According to r2SCAN, Fe₁₇H₃Th₂ [R-3m] has a sizes of spin moments (with spin-orbit coupling, Th) of 0.28 μB and a net spin moment (with spin-orbit coupling) of 41.44 μB per formula unit.
At the HSE06 level, CuNi₂O₂₄P₆Ti₃ [P1] shows a theoretical band gap of 3.42 eV.
According to r²SCAN+rVV10, C₆H₄Br₂ClN [P2₁/c] has an energy above hull of 262 meV/atom, a cohesive energy of 4.66 eV/atom and a density of 2.51 g/cm³.
According to r2SCAN, KNiPaS₄ [P-1] has a sizes of spin moments (with spin-orbit coupling, Ni) of 1.25 μB.
At the r²SCAN+U+rVV10 level, Br₄Cl₃SV₃ [Cm] shows a volume of 24.1 Å³/atom.
At the r2SCAN level, B₂CoFeLa [I-4m2] shows a states at the Fermi level per eV per atom of its element (La 5d) of 0.34, a states at the Fermi level per eV per atom of its element (La 4f) of 0.045, a states at the Fermi level per eV per atom of its element (Fe 3d) of 0.51, a states at the Fermi level per eV per atom of its element (Co 3d) of 0.37 and a states at the Fermi level per eV per atom of its element (B 2p) of 0.10.
According to r2SCAN, Co₂NiSi [I-4m2] has an interband ε2 (3 eV) of 12 and an interband ε2 (5 eV) of 6.7.
At the r²SCAN+U level, CoF₆MnNi [P4₂nm] shows a shear modulus of 34.8 GPa, a Young's modulus of 94.7 GPa, a Poisson ratio of 0.36, a density of 4.42 g/cm³, a hydrostatic bulk modulus of 110 GPa and a universal anisotropy index of 3.0.
According to r2SCAN, iridium disulfide [C2/m] has a reflectance (450 nm) of 43 %, a reflectance (550 nm) of 42 %, a reflectance (633 nm) of 38 % and a reflectance (650 nm) of 37 %.
According to r²SCAN+rVV10, GeLa₃Sb [Cmcm] has a states at Fermi level with spin-orbit coupling of 0.70 per eV per atom.
At the r2SCAN level, silver indium sulfide [R3m] shows a field gradient Vzz (Ag) of -9.02 ×10²¹ V/m², a field gradient's asymmetry (Ag) of 0.00, a field gradient Vzz (In) of 2.14 ×10²¹ V/m², a field gradient's asymmetry (In) of 0.00, a quadrupole coupling size (In) of 40.0 MHz and a highest NQR line (In) of 6.67 MHz.
At the r2SCAN level, Sr2BiF8 [Immm] shows a plasma frequency of 1.07 eV, a rms Fermi velocity of 1.55 ×10⁵ m/s, a resistivity times mean free path of 68.2 ×10⁻¹⁶ Ω m², a lowest plasma frequency of 0.07 eV, a highest plasma frequency of 1.71 eV and a resistivity times mean free path along best axis of 26.7 ×10⁻¹⁶ Ω m².
According to r²SCAN+rVV10, 3R-molybdenum diselenide [R3m] has a gap slope with pressure of -95.6 meV/GPa, a theoretical gap slope with log volume of 3.55 eV, a theoretical least direct gap slope with log volume of -0.89 eV and a hydrostatic bulk modulus of 37.1 GPa. In experiments on MoSe2 (P63/mmc), the bulk modulus is 45.7 GPa.
According to r2SCAN, AcAuGa₆ [P4/mmm] has a wavelength (dip in reflectance) of 720 nm and a reflectance (dip in reflectance) of 56 %.
According to r2SCAN, Li2Cu(AsO4)(CO3) [P21/m] has a quadrupole coupling size (Cu) of 102 MHz, a highest NQR line (Cu) of 52.1 MHz, a field gradient Vzz (C) of 2.96 ×10²¹ V/m², a field gradient's asymmetry (C) of 0.66, a field gradient Vzz (As) of -4.83 ×10²¹ V/m² and a field gradient's asymmetry (As) of 0.14.
At the r2SCAN level, Ni2IrSi [Fmmm] shows a states at Fermi level with spin-orbit coupling of 0.60 per eV per atom and a cohesive energy with spin-orbit coupling of 5.46 eV/atom.